{"formula": "gas-phase oxidative addition WCp2 + HI → WHCp2I", "xc": "ωB97X-D3(BJ)", "W Hirshfeld charge (first reactant) [e]": 0.20, "length of the reacting I–H bond in the second reactant [Å]": 1.61, "second-reactant Mayer bond order for the I–H bond that undergoes reaction": 0.99, "Hirshfeld partial charge on the I atom of the second reactant [e]": -0.06}